{"compound": "Zn2GeSe4", "space_group": "I-4", "method": "derived from HSE06, and from the study of doping limits (r2SCAN+rVV10, against HSE06's band edges)", "width of the Fermi-level window between the doping limits [eV]": 1.48}